Calculations on LaAg2Al2(100) surface (P4/nmm, #129) (8.8 Å thick layer) with HSEsol yield a calculated bandgap of 0.00 eV.